1. reactant complex of the gas-phase protolysis Ru(acac)2(CO)2 + CH3CH(CH3)OH → Ru(CH3CH(CH3)O)(acac)(CO)2 + Hacac, singlet; Hacac: acetylacetone (enol), acac: acetylacetonate: ωB97X-D3(BJ) r(Ru–O) of the scissile bond 2.05 Å, Mayer bond order (MBO) of the Ru–O bond cleaved during the reaction 0.91, r(H–O) of the scissile bond 0.97 Å, Mayer bond order (MBO) of the H–O bond cleaved during the reaction 0.93, Ru–O separation for the bond created by the reaction 4.27 Å, bond order (Mayer) of the Ru–O bond formed on going from reactants to products 0.00
2. bare (111) facet of bixbyite-structured Y2O3, reaction Y* + 3 HCl(g) + 2 N2H4(g) → Y vacancy holding 3 H + YCl3(N2H4)2(g) at a top Y atom (originally bonded to 5 O), A = 1.94 nm² per surface cell: RPBE//r2SCAN+rVV10 (remark: not checked against measurements) overall ΔE per removed atom -2.65 eV
3. monoclinic hafnium oxide (P2_1/c), pair made of Y incorporated on the Hf sublattice and F incorporated on the O sublattice, most stable configuration of each charge state: DD-r2SCAN (remark: the supercell may bias an open shell's anisotropy; not checked against measurements) lowest eigenvalue of the elastic dipole tensor in charge state -1, with the Fermi level at the VBM (positive for lattice expansion) 8.8 eV, middle of the three eigenvalues of the elastic dipole P, charge state q = -1, Fermi level pinned at the VBM, P > 0 for expansion 10.6 eV, highest elastic dipole principal value for the defect with charge -1, Fermi level at the top of the valence band (expansion positive) 16.2 eV
4. otherwise H-passivated 3C-SiC(001)-2×1, reaction SiH3* → SiH2* + H* (decomposition of an adsorbed fragment; the group's H moves to a surface Si atom that is bonded to its site) at the two atoms of one dimer (Si-SiH3 and bare Si), lateral cell area of 1.52 nm²: r2SCAN+rVV10 (remark: not checked against measurements) energy of the products relative to the reactants 0.05 eV
5. amorphous phase of In-Ga-Zn-O with 3:1:2 cation stoichiometry, O atom (bonded to 2 In and 2 Zn; 3.05 Å from the defect) at an O vacancy holding one H (charge +1; as H on metal; the missing O was bonded to 1 In and 2 Zn; nearest metals Zn at 1.9 Å, Zn at 2.0 Å, In at 2.1 Å, In at 3.3 Å and Ga at 3.4 Å): LAK on r2SCAN geometries (remark: such values missed their lab check; a learned potential made the glass) ¹⁷O C_Q 2.76 MHz
6. adsorbate-free RuAl(110), ordered monolayer of the amine C10H6F17N (R-NH2 → RNH2*, R = 1H,1H,2H,2H-perfluorodecyl), grafting density 3.19 molecules/nm², 2 per simulation cell: optB88-vdW on rev-vdW-DF2 geometries (remark: not checked against measurements; r2SCAN+rVV10's magnetism here may be an artefact) energy of reaction per attached molecule starting from the unfunctionalised substrate and the gas (negative if downhill) -2.25 eV
7. freestanding ZrO2 membrane with (001) faces and 6 cation layers, derived from the monoclinic P21/c polymorph, 2 × 1 lateral supercell, no passivation, Lu_Zr ×2 and V_O ×1 per 54 Å² cell, dopants in the outermost cation plane: r2SCAN+rVV10 (remark: not checked against measurements) site-averaged lutetium effective coordination number 4.55, average length of the bonds formed by lutetium 2.144 Å, mean Lu Bader charge 2.08 e, nearest-neighbor Lu–Lu distance 4.12 Å, minimum distance r_min from Lu to the O vacancy site 2.41 Å, mean change in the vectors of bonds distant from the dopant sites 0.06 Å
8. formation of [Zr(C2H3O2)2(H2O)4]²⁺ from [Zr(C2H3O2)(OH)(H2O)5]²⁺ and C2H4O2 with release of 2 H2O in aqueous solution, ligand, in any protonation state: acetate: ωB97M-V/SMD//B3LYP-D4 with 12 explicit outer waters (remark: not checked against measurements, and ωB97M-V/SMD's mean absolute error on binding constants is 2.5 log units) log10(Keq) at T = 25 °C 1.6, standard reaction Gibbs energy at 25 °C -9.0 kJ mol⁻¹
9. HCl + W(O)2(OH)(NHW(O)2(OH)) → W(O)2(OH)(NH2) + W(O)2Cl(OH) (in water), 1 mol dm⁻³ in pure water, undissociated forms, no explicit solvent: LC-ωPBE-D3(BJ)/SMD//B3LYP-D4 (remark: checked against only a few measurements) reaction Gibbs energy ΔrG at 25 °C -51.9 kJ mol⁻¹
10. polar orthorhombic Hf0.5Zr0.5O2 (space group Pca2_1) with 6.25% of the cations replaced by Y and 3.12% by W, 0 GPa, one Zr15Hf14Y2WO64 quasirandom supercell, spatially uniform +P to −P switching, cross-plane oxygen motion through Pbcm: r2SCAN+rVV10 transition-state cell volume normalised by the number of cation sites 32.94 Å^3, calculated bandgap energy (at the transition state) 2.90 eV
11. amorphous SiO2 surface model (OH coverage = 4.1 nm⁻²), band of the symmetric C-H stretch of CH2 bonded to C and N (2 modes per cell) at the reacting site after the step O-H* + SiMe3(NEt2) → O-SiMe2(NEt2)* + CH4, A_cell = 1.5 nm²: rev-vdW-DF2 (remark: not checked against measurements; one small patch, and a learned potential made the glass; the product may have lower forms) IR band intensity per simulation cell (electric field along the surface normal) 12 km/mol
12. amorphous phase of In-Ga-Zn-O with 5:1:3 cation stoichiometry, O atom (neighbours Ga at 1.86 Å (which has 4 O), Zn at 1.97 Å (4 O), In at 2.19 Å (5 O), In at 2.35 Å (6 O); 3.06 Å from the defect) at an O vacancy with one H 2.4 Å away (charge 0; as H on metal; the missing O was bonded to 2 In, 1 Ga and 1 Zn; the metals nearest to the vacant site are In at 2.0 Å, In at 2.0 Å, In at 2.6 Å, In at 3.3 Å and Ga at 3.5 Å): r²SCAN (remark: a learned potential made the glass; the structure isn't a minimum in HSE06; it may ionize in a larger cell; this form is never the stable one in HSE06) s-orbital spin population in the atom's PAW sphere 0.005 electrons, p-electron spin moment of the atom within its PAW sphere 0.039 electrons
13. am-Al2O3 with a surface OH concentration of 7.2 per nm², surface Al atom (bonded to 4 O, and to N of the adsorbate; 1.7 Å below the adsorbate-free surface's top heavy atom) beside intact adsorbed ZrCp(NMe2)3, 0.45 nm⁻² coverage: HSE06 ΔSCF on r2SCAN+rVV10 geometries (remark: its lab check passed, but had no case like this; one small patch, and a learned potential made the glass; the surface is metastable, as it has a lower form; its calibration, in a metal, may not carry over; at best metastable, as a reacted form is lower; a bond of the surface opens) binding energy Eb of the aluminum 2p3/2 level with respect to the vacuum level of the surface without adsorbates (calibrated to one measured line) 79.47 eV
14. F at an interstitial site in amorphous Ga-Zn oxide (Ga:Zn = 2:1 at. ratio): DD-PBE0 (remark: a learned potential made the glass; not checked against measurements; a lower hop is often missed; one hop doesn't show how mobile it is) SD of the lowest hop barrier over sites, F hopping at charge -1 0.37 eV
15. O vacancy in the vicinity of the a-InGaZnO4/a-HfO2 interface, a-InGaZnO4 side of interface 1, d = 0.8 Å: TASK (remark: one site in one model; one charge is only metastable; the glass itself may hold the carrier; a nearby site is lower; a lower state of another sort isn't counted; includes a wider rearrangement of the stack; a lower structure may be missing; the same calculation in HSE06 missed its lab check) E(+2/0) − EV, with EV of amorphous InGaZnO4 2.48 eV
16. a Si dangling bond (backed by three O) near the interface of SiO2 on Si0.5Ge0.5(001) strained to Si, 3.6 Å into the amorphous SiO2 from interface 2, total charge 0, reaction: Si-H + NH3 → Si-NH2 + H2: HSE06 (remark: one path at one site in one model; an end point may not be fully relaxed; the reactants have a lower arrangement; the products have a lower arrangement; not checked against measurements) reaction energy -0.24 eV